Relaxed structures from a DFT study of these cases:
- a layer of atomic O on the Co/Si-terminated CoSi(100) surface; 10.3 O atoms/nm²
- subsurface interstitial O under the Co/Si-terminated CoSi(100) surface
- inward diffusion of O at the Co/Si-terminated CoSi(100) surface
- outward diffusion of O at the Co/Si-terminated CoSi(100) surface
- the transition state for diffusion of O into the Co/Si-terminated CoSi(100) surface

They can include metastable forms, forms that only their symmetry keeps from distorting, and reference structures, such as a clean host or a free molecule. Many lattices were held, and may come from another functional. Learned potentials proposed many of the starting structures, and made any amorphous part.

A slab (40 Co, 8 O and 40 Si atoms), relaxed in rev-vdW-DF2 with the first 24 atoms held:
88
Lattice="8.833 0 0 0 8.833 0 0 0 23.3" pbc="T T F"
Co 3.776 1.568 5.5
Co 8.193 1.568 5.5
Co 3.776 5.985 5.5
Co 8.193 5.985 5.5
Si 2.903 3.722 5.555
Si 7.319 3.722 5.555
Si 2.903 8.139 5.555
Si 7.319 8.139 5.555
Si 1.514 1.514 6.374
Si 5.93 1.514 6.374
Co 0.64 3.776 6.428
Co 5.056 3.776 6.428
Si 1.514 5.93 6.374
Si 5.93 5.93 6.374
Co 0.64 8.193 6.428
Co 5.056 8.193 6.428
Co 2.848 2.848 7.708
Co 7.265 2.848 7.708
Co 2.848 7.265 7.708
Co 7.265 7.265 7.708
Si 3.722 0.695 7.763
Si 8.139 0.695 7.763
Si 3.722 5.111 7.763
Si 8.139 5.111 7.763
Co 1.577 0.635 8.629
Co 5.989 0.633 8.638
Si 0.687 2.893 8.564
Si 5.108 2.892 8.57
Co 1.575 5.046 8.635
Co 5.991 5.044 8.633
Si 0.688 7.312 8.563
Si 5.106 7.31 8.567
Co 3.785 1.551 9.92
Co 8.199 1.555 9.924
Co 3.781 5.966 9.919
Co 8.191 5.97 9.914
Si 2.917 3.708 9.963
Si 7.32 3.707 9.979
Si 2.906 8.125 9.965
Si 7.325 8.136 9.965
Si 1.515 1.503 10.783
Si 5.928 1.489 10.81
Co 0.638 3.774 10.83
Si 1.496 5.924 10.782
Si 5.926 5.915 10.788
Co 0.646 8.188 10.817
Co 5.078 3.758 10.865
Co 5.05 8.165 10.852
Co 2.887 2.824 12.097
Co 7.254 2.82 12.122
Co 2.819 7.221 12.091
Co 7.241 7.263 12.07
Si 3.721 0.673 12.187
Si 8.136 0.676 12.235
Si 3.718 5.066 12.162
Si 8.137 5.116 12.201
Si 0.808 2.915 12.942
Co 1.561 0.635 13.023
Co 5.931 0.614 13.012
Co 1.575 5.049 13.036
Si 0.606 7.372 13.009
Si 5.138 2.819 13.06
Co 5.985 5.022 13.097
Si 5.183 7.305 13.066
Co 3.736 5.944 14.246
Co 8.376 1.844 14.312
Co 8.129 6.114 14.334
Si 2.784 8.043 14.253
Co 3.701 1.51 14.385
Si 7.311 3.797 14.495
Si 2.954 3.722 14.627
O 6.905 0.703 14.843
Co 0.626 3.769 15.104
Si 1.555 5.875 15.205
Co 5.125 3.427 15.284
Si 6.016 5.771 15.26
Co 4.665 7.889 15.322
Co 0.757 7.888 15.36
Si 7.362 7.991 15.559
Si 1.879 1.205 15.661
Si 5.483 1.051 15.864
O 0.535 2.144 15.984
O 6.652 4.421 16.075
O 2.114 4.486 16.11
O 4.612 6.173 16.067
O 6.082 8.41 16.684
O 1.762 8.774 16.692
O 5.419 2.341 16.802

A slab (40 Co, 8 O and 40 Si atoms), relaxed in rev-vdW-DF2 with the first 24 atoms held:
88
Lattice="8.833 0 0 0 8.833 0 0 0 23.3" pbc="T T F"
Co 3.776 1.568 5.5
Co 8.193 1.568 5.5
Co 3.776 5.985 5.5
Co 8.193 5.985 5.5
Si 2.903 3.722 5.555
Si 7.319 3.722 5.555
Si 2.903 8.139 5.555
Si 7.319 8.139 5.555
Si 1.514 1.514 6.374
Si 5.93 1.514 6.374
Co 0.64 3.776 6.428
Co 5.056 3.776 6.428
Si 1.514 5.93 6.374
Si 5.93 5.93 6.374
Co 0.64 8.193 6.428
Co 5.056 8.193 6.428
Co 2.848 2.848 7.708
Co 7.265 2.848 7.708
Co 2.848 7.265 7.708
Co 7.265 7.265 7.708
Si 3.722 0.695 7.763
Si 8.139 0.695 7.763
Si 3.722 5.111 7.763
Si 8.139 5.111 7.763
Si 0.693 7.286 8.52
Co 1.577 0.683 8.624
Co 5.983 0.652 8.629
Si 0.676 2.892 8.586
Si 5.102 2.892 8.571
Co 1.57 5.033 8.635
Co 5.99 5.039 8.623
Si 5.101 7.314 8.564
Co 3.786 1.572 9.941
Co 3.766 5.965 9.92
Co 8.167 5.965 9.914
Si 2.939 8.146 9.929
Si 7.279 8.114 9.947
Co 8.184 1.529 10.001
Si 2.892 3.714 9.987
Si 7.315 3.71 9.987
Co 0.737 8.166 10.589
Si 1.529 1.508 10.84
Si 5.947 1.499 10.834
Si 1.503 5.945 10.778
Si 5.869 5.887 10.756
Co 5.038 8.234 10.843
Co 0.638 3.787 10.878
Co 5.037 3.766 10.86
Co 2.854 2.87 12.146
Co 7.036 7.107 12.112
Co 2.86 7.293 12.088
Co 7.237 2.903 12.154
Si 3.71 5.12 12.245
Si 8.118 5.113 12.225
Si 3.76 0.73 12.277
Si 8.249 0.923 12.326
O 8.62 8.073 12.261
Si 5.098 2.899 13.018
Si 5.048 7.343 13.026
Si 0.751 2.965 13.078
Co 1.566 5.128 13.113
Co 6.01 0.667 13.193
Co 5.923 5.056 13.157
Co 1.717 0.815 13.282
Si 0.987 7.367 13.284
Co 8.153 6.045 14.341
Co 3.705 6.12 14.428
Co 8.187 1.671 14.509
Co 3.754 1.754 14.532
Si 7.263 3.779 14.54
Si 2.824 3.918 14.689
Si 7.341 8.134 14.709
Si 2.89 8.272 14.748
Co 4.986 3.701 15.165
Co 0.523 3.76 15.217
Co 5.015 8.095 15.167
Si 6.108 1.376 15.407
Si 6.102 5.815 15.366
Si 1.432 5.929 15.394
Co 0.642 7.991 15.357
Si 1.711 1.454 15.482
O 0.403 2.134 16.223
O 4.846 2.11 16.206
O 6.531 4.345 16.152
O 2.037 4.532 16.243
O 4.815 6.488 16.179
O 6.539 8.748 16.228
O 2.127 0.011 16.322

A slab (40 Co, 8 O and 40 Si atoms), relaxed in rev-vdW-DF2 with the first 24 atoms held:
88
Lattice="8.833 0 0 0 8.833 0 0 0 23.3" pbc="T T F"
Co 3.776 1.568 5.5
Co 8.193 1.568 5.5
Co 3.776 5.985 5.5
Co 8.193 5.985 5.5
Si 2.903 3.722 5.555
Si 7.319 3.722 5.555
Si 2.903 8.139 5.555
Si 7.319 8.139 5.555
Si 1.514 1.514 6.374
Si 5.93 1.514 6.374
Co 0.64 3.776 6.428
Co 5.056 3.776 6.428
Si 1.514 5.93 6.374
Si 5.93 5.93 6.374
Co 0.64 8.193 6.428
Co 5.056 8.193 6.428
Co 2.848 2.848 7.708
Co 7.265 2.848 7.708
Co 2.848 7.265 7.708
Co 7.265 7.265 7.708
Si 3.722 0.695 7.763
Si 8.139 0.695 7.763
Si 3.722 5.111 7.763
Si 8.139 5.111 7.763
Si 5.143 2.931 8.544
Co 6.016 0.6 8.626
Si 0.698 2.885 8.582
Co 1.562 5.056 8.637
Co 5.997 5.061 8.646
Si 0.679 7.313 8.573
Si 5.1 7.309 8.57
Co 1.572 0.64 8.681
Co 3.921 1.585 9.779
Co 8.141 1.557 9.938
Co 3.77 5.966 9.931
Co 8.19 5.954 9.945
Si 2.912 3.745 9.977
Si 7.308 3.706 9.999
Si 2.899 8.081 9.97
Si 7.309 8.119 9.987
Si 5.924 1.482 10.826
Si 1.493 5.915 10.809
Si 5.924 5.934 10.794
Si 1.356 1.485 10.89
Co 0.668 3.716 10.87
Co 5.047 3.797 10.872
Co 0.62 8.194 10.863
Co 5.039 8.166 10.872
O 3.021 1.451 11.416
Co 7.236 7.273 12.131
Co 7.223 2.823 12.163
Si 8.106 5.084 12.201
Co 2.792 7.231 12.175
Si 8.097 0.667 12.295
Co 2.823 3.098 12.334
Si 3.72 5.151 12.261
Si 3.688 0.425 12.645
Si 5.074 2.911 13.036
Si 5.142 7.239 13.019
Si 0.633 7.3 13.034
Si 0.654 2.877 13.062
Co 1.495 5.077 13.124
Co 5.968 5.053 13.119
Co 5.914 0.67 13.16
Co 1.41 0.583 13.361
Co 8.098 6.016 14.327
Co 3.705 6.057 14.432
Co 8.103 1.642 14.491
Co 3.658 1.714 14.54
Si 7.206 3.743 14.552
Si 7.287 8.12 14.61
Si 2.771 3.885 14.672
Si 2.73 8.079 14.767
Co 4.916 8.097 15.103
Co 0.466 3.692 15.2
Co 4.92 3.683 15.182
Si 1.37 5.89 15.316
Co 0.552 7.927 15.342
Si 6.056 1.35 15.408
Si 6.098 5.794 15.377
Si 1.641 1.357 15.495
O 4.79 6.487 16.136
O 0.331 2.069 16.204
O 4.805 2.081 16.212
O 6.482 4.319 16.162
O 1.949 4.503 16.208
O 6.465 8.698 16.165
O 2.036 8.749 16.342

A slab (40 Co, 8 O and 40 Si atoms), relaxed in rev-vdW-DF2 with the first 24 atoms held:
88
Lattice="8.833 0 0 0 8.833 0 0 0 23.3" pbc="T T F"
Co 3.776 1.568 5.5
Co 8.193 1.568 5.5
Co 3.776 5.985 5.5
Co 8.193 5.985 5.5
Si 2.903 3.722 5.555
Si 7.319 3.722 5.555
Si 2.903 8.139 5.555
Si 7.319 8.139 5.555
Si 1.514 1.514 6.374
Si 5.93 1.514 6.374
Co 0.64 3.776 6.428
Co 5.056 3.776 6.428
Si 1.514 5.93 6.374
Si 5.93 5.93 6.374
Co 0.64 8.193 6.428
Co 5.056 8.193 6.428
Co 2.848 2.848 7.708
Co 7.265 2.848 7.708
Co 2.848 7.265 7.708
Co 7.265 7.265 7.708
Si 3.722 0.695 7.763
Si 8.139 0.695 7.763
Si 3.722 5.111 7.763
Si 8.139 5.111 7.763
Si 5.051 2.859 8.531
Si 0.728 7.346 8.536
Co 1.583 0.621 8.635
Si 0.702 2.871 8.582
Co 1.588 5.041 8.642
Co 5.975 5.035 8.639
Si 5.108 7.305 8.574
Co 5.986 0.631 8.654
Co 8.216 6.159 9.782
Co 3.767 5.957 9.933
Co 3.797 1.496 9.962
Co 8.22 1.506 9.982
Si 7.078 3.423 9.956
Si 2.956 3.664 9.964
Si 2.901 8.1 10.002
Si 7.304 8.167 10.023
O 8.117 4.562 10.72
Si 1.568 1.409 10.825
Si 1.55 5.917 10.788
Si 5.872 5.914 10.792
Si 5.895 1.406 10.895
Co 0.905 3.594 10.853
Co 5.038 3.72 10.887
Co 5.036 8.135 10.897
Co 0.658 8.163 10.906
Co 7.233 7.165 12.134
Co 2.847 2.745 12.19
Si 3.691 5.029 12.246
Co 2.833 7.194 12.184
Si 3.697 0.593 12.296
Si 8.115 0.559 12.321
Co 7.18 2.618 12.316
Si 8.072 4.887 12.428
Si 0.675 2.772 13.037
Si 5.056 2.801 13.049
Si 0.644 7.195 12.998
Si 5.118 7.196 13.036
Co 1.507 4.96 13.061
Co 5.938 4.969 13.15
Co 5.934 0.514 13.228
Co 1.538 0.555 13.179
Co 3.708 5.947 14.405
Co 8.117 5.918 14.398
Co 8.146 1.531 14.521
Co 3.683 1.586 14.459
Si 7.19 3.611 14.608
Si 2.756 3.747 14.62
Si 2.833 8.04 14.568
Si 7.3 8.01 14.683
Co 0.483 3.594 15.205
Co 4.893 3.579 15.172
Co 0.625 7.863 15.214
Co 4.962 7.936 15.169
Si 1.43 5.811 15.287
Si 1.671 1.243 15.403
Si 6.047 1.224 15.421
Si 6.073 5.685 15.399
O 0.405 1.959 16.189
O 4.756 1.954 16.17
O 6.455 4.195 16.18
O 1.972 4.411 16.178
O 4.749 6.33 16.177
O 2.125 8.637 16.206
O 6.477 8.608 16.236

A slab (40 Co, 8 O and 40 Si atoms), relaxed in rev-vdW-DF2 with the first 24 atoms held:
88
Lattice="8.833 0 0 0 8.833 0 0 0 23.3" pbc="T T F"
Co 3.776 1.568 5.5
Co 8.193 1.568 5.5
Co 3.776 5.985 5.5
Co 8.193 5.985 5.5
Si 2.903 3.722 5.555
Si 7.319 3.722 5.555
Si 2.903 8.139 5.555
Si 7.319 8.139 5.555
Si 1.514 1.514 6.374
Si 5.93 1.514 6.374
Co 0.64 3.776 6.428
Co 5.056 3.776 6.428
Si 1.514 5.93 6.374
Si 5.93 5.93 6.374
Co 0.64 8.193 6.428
Co 5.056 8.193 6.428
Co 2.848 2.848 7.708
Co 7.265 2.848 7.708
Co 2.848 7.265 7.708
Co 7.265 7.265 7.708
Si 3.722 0.695 7.763
Si 8.139 0.695 7.763
Si 3.722 5.111 7.763
Si 8.139 5.111 7.763
Co 1.576 0.639 8.634
Co 5.989 0.635 8.63
Si 0.69 2.891 8.571
Si 5.104 2.889 8.566
Co 1.578 5.039 8.633
Co 5.993 5.044 8.63
Si 0.692 7.311 8.561
Si 5.102 7.313 8.563
Co 3.787 1.551 9.93
Co 8.204 1.558 9.928
Co 3.785 5.966 9.914
Co 8.195 5.967 9.906
Si 2.9 3.694 9.982
Si 7.331 3.706 9.973
Si 2.91 8.137 9.968
Si 7.323 8.139 9.957
Si 1.518 1.493 10.815
Si 5.926 1.494 10.802
Co 5.06 3.764 10.833
Si 1.509 5.919 10.771
Si 5.932 5.927 10.767
Co 0.638 8.183 10.806
Co 5.048 8.212 10.838
Co 0.651 3.76 10.867
Co 2.853 2.8 12.133
Co 7.249 2.821 12.111
Co 2.82 7.236 12.071
Co 7.241 7.273 12.062
Si 8.141 0.675 12.214
Si 3.703 5.072 12.175
Si 8.144 5.11 12.165
Si 3.699 0.602 12.355
Si 5.093 7.284 12.938
Co 1.534 0.662 13.045
Si 5.135 2.895 12.961
Co 6.019 5.039 13.025
Si 0.727 7.36 12.971
Co 5.992 0.586 13.14
Si 0.754 2.868 13.074
Co 1.543 5.037 13.061
Co 3.784 5.978 14.249
Co 8.174 1.62 14.343
Co 8.171 6.051 14.255
Co 3.882 1.712 14.388
Si 7.32 3.748 14.497
Si 2.774 3.926 14.645
Si 7.271 8.104 14.683
Co 4.696 8.17 15.033
Co 4.93 3.758 15.081
Si 1.583 6.096 15.134
Co 0.606 8.07 15.124
Si 6.093 5.843 15.201
Co 0.537 3.746 15.291
Si 6.201 1.366 15.361
O 2.459 1.643 15.786
Si 2.682 8.768 15.816
O 4.742 6.484 15.933
O 6.502 4.399 16.021
Si 0.74 1.475 16.141
O 4.974 2.19 16.08
O 2.008 4.729 16.124
O 6.351 8.695 16.128
O 1.239 8.822 16.9
O 0.342 2.808 16.952

A slab (40 Co, 8 O and 40 Si atoms), relaxed in rev-vdW-DF2 with the first 24 atoms held:
88
Lattice="8.833 0 0 0 8.833 0 0 0 23.3" pbc="T T F"
Co 3.776 1.568 5.5
Co 8.193 1.568 5.5
Co 3.776 5.985 5.5
Co 8.193 5.985 5.5
Si 2.903 3.722 5.555
Si 7.319 3.722 5.555
Si 2.903 8.139 5.555
Si 7.319 8.139 5.555
Si 1.514 1.514 6.374
Si 5.93 1.514 6.374
Co 0.64 3.776 6.428
Co 5.056 3.776 6.428
Si 1.514 5.93 6.374
Si 5.93 5.93 6.374
Co 0.64 8.193 6.428
Co 5.056 8.193 6.428
Co 2.848 2.848 7.708
Co 7.265 2.848 7.708
Co 2.848 7.265 7.708
Co 7.265 7.265 7.708
Si 3.722 0.695 7.763
Si 8.139 0.695 7.763
Si 3.722 5.111 7.763
Si 8.139 5.111 7.763
Co 1.577 0.634 8.634
Co 5.99 0.633 8.628
Si 0.691 2.895 8.569
Si 5.103 2.893 8.565
Co 1.575 5.042 8.635
Co 5.99 5.047 8.63
Si 0.691 7.308 8.563
Si 5.1 7.308 8.563
Co 3.784 1.55 9.924
Co 8.202 1.558 9.92
Co 3.777 5.964 9.925
Co 8.201 5.967 9.916
Si 2.905 3.71 9.981
Si 7.329 3.712 9.968
Si 2.904 8.121 9.971
Si 7.323 8.13 9.955
Si 1.518 1.503 10.794
Si 5.933 1.497 10.784
Co 5.054 3.777 10.834
Si 1.516 5.907 10.794
Si 5.922 5.921 10.775
Co 0.641 8.18 10.816
Co 5.051 8.189 10.833
Co 0.649 3.771 10.868
Co 2.86 2.811 12.106
Co 7.237 2.839 12.102
Co 2.824 7.22 12.105
Co 7.239 7.261 12.074
Si 3.716 0.647 12.221
Si 8.142 0.686 12.177
Si 8.131 5.09 12.176
Si 3.706 5.067 12.27
Si 5.095 2.875 12.944
Co 1.585 0.611 13.025
Si 0.694 7.325 12.964
Si 5.097 7.282 12.965
Co 5.987 0.604 13.085
Si 0.767 2.887 13.069
Co 5.968 5.068 13.055
Co 1.581 5.004 13.161
Co 8.205 1.611 14.266
Co 8.158 6.021 14.254
Co 3.896 1.55 14.379
Co 3.703 6.107 14.41
Si 7.278 3.708 14.457
Si 7.3 8.093 14.497
Si 2.764 8.315 14.714
Co 4.954 3.718 15.016
Si 2.747 3.975 14.959
Co 4.937 8.078 15.093
Si 1.398 6.057 15.244
Co 0.551 8.097 15.155
Si 6.257 1.341 15.332
Si 6.127 5.789 15.283
O 2.503 2.347 15.416
Co 0.389 3.753 15.359
Si 1.082 1.475 15.863
O 4.944 2.084 16
O 6.49 4.312 16.053
O 4.824 6.472 16.072
O 6.508 8.67 16.087
O 1.963 0.062 16.276
O 1.875 4.783 16.296
O 0.396 2.541 16.868

A slab (40 Co, 8 O and 40 Si atoms), relaxed in rev-vdW-DF2 with the first 24 atoms held:
88
Lattice="8.833 0 0 0 8.833 0 0 0 23.3" pbc="T T F"
Co 3.776 1.568 5.5
Co 8.193 1.568 5.5
Co 3.776 5.985 5.5
Co 8.193 5.985 5.5
Si 2.903 3.722 5.555
Si 7.319 3.722 5.555
Si 2.903 8.139 5.555
Si 7.319 8.139 5.555
Si 1.514 1.514 6.374
Si 5.93 1.514 6.374
Co 0.64 3.776 6.428
Co 5.056 3.776 6.428
Si 1.514 5.93 6.374
Si 5.93 5.93 6.374
Co 0.64 8.193 6.428
Co 5.056 8.193 6.428
Co 2.848 2.848 7.708
Co 7.265 2.848 7.708
Co 2.848 7.265 7.708
Co 7.265 7.265 7.708
Si 3.722 0.695 7.763
Si 8.139 0.695 7.763
Si 3.722 5.111 7.763
Si 8.139 5.111 7.763
Si 5.107 7.284 8.518
Co 1.567 0.652 8.63
Co 5.992 0.687 8.622
Si 0.686 2.893 8.572
Si 5.091 2.892 8.587
Co 1.575 5.038 8.627
Co 5.985 5.033 8.632
Si 0.688 7.313 8.564
Co 8.201 1.575 9.943
Co 3.743 5.969 9.927
Co 8.188 5.963 9.913
Si 7.361 8.151 9.916
Co 3.768 1.523 10.007
Si 2.9 3.713 9.99
Si 7.302 3.709 9.988
Si 2.862 8.113 9.953
Co 5.154 8.166 10.583
Si 1.528 1.504 10.83
Si 5.943 1.5 10.846
Si 1.458 5.883 10.768
Si 5.917 5.946 10.769
Co 0.63 8.235 10.832
Co 0.612 3.758 10.867
Co 5.055 3.793 10.874
Co 2.829 2.905 12.144
Co 2.616 7.113 12.143
Co 7.273 7.305 12.051
Co 7.258 2.859 12.16
Si 8.115 5.122 12.207
Si 8.171 0.724 12.28
Si 3.811 0.897 12.326
Si 3.707 5.111 12.27
O 4.225 8.049 12.26
Si 0.698 2.887 13.036
Si 5.136 2.949 13.048
Si 0.602 7.366 13.024
Co 1.512 5.025 13.128
Co 5.974 5.125 13.122
Co 1.59 0.679 13.173
Co 6.14 0.781 13.317
Si 5.435 7.351 13.291
Co 8.11 6.077 14.346
Co 3.756 6.056 14.421
Co 3.744 1.71 14.488
Si 7.269 3.795 14.548
Co 8.217 1.698 14.559
Si 2.848 8.143 14.622
Si 2.804 3.88 14.652
Si 7.356 8.214 14.832
Co 0.539 3.732 15.216
Co 4.952 3.731 15.161
Co 0.657 7.991 15.249
Si 1.449 5.939 15.268
Co 4.968 8.137 15.268
Si 1.71 1.388 15.405
Si 6.122 5.815 15.444
Si 6.127 1.426 15.497
O 0.463 2.117 16.22
O 4.811 2.139 16.211
O 6.533 4.32 16.166
O 2 4.569 16.199
O 4.838 6.494 16.241
O 2.151 8.778 16.227
O 6.522 8.805 16.334

A slab (40 Co, 8 O and 40 Si atoms), relaxed in rev-vdW-DF2 with the first 24 atoms held:
88
Lattice="8.833 0 0 0 8.833 0 0 0 23.3" pbc="T T F"
Co 3.776 1.568 5.5
Co 8.193 1.568 5.5
Co 3.776 5.985 5.5
Co 8.193 5.985 5.5
Si 2.903 3.722 5.555
Si 7.319 3.722 5.555
Si 2.903 8.139 5.555
Si 7.319 8.139 5.555
Si 1.514 1.514 6.374
Si 5.93 1.514 6.374
Co 0.64 3.776 6.428
Co 5.056 3.776 6.428
Si 1.514 5.93 6.374
Si 5.93 5.93 6.374
Co 0.64 8.193 6.428
Co 5.056 8.193 6.428
Co 2.848 2.848 7.708
Co 7.265 2.848 7.708
Co 2.848 7.265 7.708
Co 7.265 7.265 7.708
Si 3.722 0.695 7.763
Si 8.139 0.695 7.763
Si 3.722 5.111 7.763
Si 8.139 5.111 7.763
Si 5.08 2.907 8.533
Si 5.111 7.267 8.538
Co 1.56 0.634 8.641
Co 5.99 0.614 8.641
Si 0.687 2.892 8.576
Co 1.579 5.048 8.649
Co 6 5.026 8.636
Si 0.692 7.313 8.569
Co 3.696 1.596 9.851
Co 3.767 5.948 9.943
Co 8.244 5.97 9.939
Co 8.176 1.542 9.977
Si 2.907 3.733 10.004
Si 7.382 3.755 9.989
Si 2.909 8.126 9.983
Si 7.345 8.114 9.989
Si 5.968 1.713 10.611
Co 5.09 7.96 10.74
Si 1.508 1.541 10.8
Si 1.552 5.944 10.83
Si 5.992 5.888 10.797
Co 0.669 3.775 10.879
Co 5.086 3.786 10.883
Co 0.678 8.203 10.866
O 5.29 0.69 11.837
Co 7.319 7.239 12.13
Si 3.575 0.708 12.157
Co 2.88 2.841 12.163
Co 7.322 2.85 12.182
Si 8.191 5.1 12.235
Co 2.926 7.301 12.189
Si 8.213 0.691 12.312
Si 3.773 5.111 12.257
Si 0.732 7.318 13.023
Si 0.743 2.888 13.06
Si 5.191 2.938 13.076
Co 1.629 5.048 13.096
Si 5.248 7.253 13.082
Co 1.568 0.664 13.194
Co 6.063 5.052 13.152
Co 6.27 0.611 13.436
Co 3.823 6.029 14.415
Co 8.237 6.008 14.352
Co 3.842 1.657 14.453
Si 2.985 8.159 14.528
Co 8.276 1.656 14.619
Si 7.34 3.739 14.586
Si 2.881 3.821 14.627
Si 7.437 8.082 14.852
Co 0.622 3.699 15.23
Co 5.018 3.677 15.185
Co 0.772 7.943 15.244
Co 5.07 8.023 15.227
Si 1.561 5.898 15.285
Si 1.812 1.339 15.411
Si 6.174 5.787 15.383
Si 6.214 1.316 15.564
O 0.576 2.077 16.229
O 4.885 2.068 16.209
O 6.597 4.311 16.165
O 2.108 4.516 16.193
O 4.849 6.394 16.196
O 2.273 8.727 16.199
O 6.574 8.675 16.369
